Calculated properties

Q: What does PBEsol give for LaCuIn (space group P63/mmc) (remark: doubtful: it relaxed to a cell whose proportions differ from the given one's by over 8%)?
A: The E_form is -0.33 eV per atom.

Task: estimate the SevenNet-l3i5 (machine-learned potential) result for tetragonal Pb₂ScO₃F (space group P4/nmm).
Answer: E_form -2.19 eV per atom

Task: estimate the LDA result for tetragonal RuFe₃Cd₄ (space group P4/mmm) (remark: doubtful: it includes the strain energy of another functional's geometry).
Answer: E_form 0.47 eV per atom

Q: What does PBEsol give for tetragonal YTi₂Co₂ (space group I4/mmm)?
A: The E_form is -0.32 eV per atom.

Q: What does r2SCAN+rVV10 give for TiNi3 (space group Pmmn) (remark: doubtful: it includes the strain energy of another functional's geometry)?
A: The E_form is -0.41 eV per atom.
When TiNi3 (P63/mmc) is measured, the formation enthalpy is -138.8 kJ/mol (298 K).

Q: What does PBEsol give for tetragonal Ti₈Co₃Cu₅ (space group P4mm)?
A: The E_form is -0.15 eV per atom.

Task: estimate the SOGGA result for triclinic Y₃In₃Se₂S₄ (space group P1).
Answer: E_form -1.32 eV per atom

Task: estimate the SevenNet-l3i5+D3(BJ) (machine-learned potential) result for rhombohedral Sb₄Te₃ (space group R-3m).
Answer: E_form -0.10 eV per atom

Q: What does PBEsol give for rhombohedral AlB₄Sb₃As₂ (space group R3m)?
A: The E_form is 0.34 eV per atom.

Task: estimate the SCAN result for hexagonal Cu₆ZnGa (space group P-6m2) (remark: doubtful: it includes the strain energy of another functional's geometry).
Answer: E_form -0.10 eV per atom

Task: estimate the r²SCAN result for trigonal NaLuTe₂ (space group P3m1) (ordered P3m1 structure with 38% unlike-atom pairs).
Answer: E_form -1.31 eV per atom

Task: estimate the r2SCAN+D3(BJ) result for C6H18B3Cl6N3Si3 (space group R3c).
Answer: E_form -0.65 eV per atom

Q: What does r²SCAN give for NaBe4P3 (space group R-3m)?
A: The E_form is -0.43 eV per atom.

Q: What does mBEEF give for tetragonal AgCu (space group P4/mmm)?
A: The E_form is 0.11 eV per atom.

Task: estimate the vdW-DF-C09 result for PbAg2SnS4 (space group I222) (started as I222 (form 1)) (remark: doubtful: it includes the strain energy of another functional's geometry).
Answer: E_form -0.38 eV per atom

Q: What does PBEsol give for rhombohedral ZrCo₅Al₂ (space group R-3m) (remark: doubtful)?
A: The E_form is -0.32 eV per atom.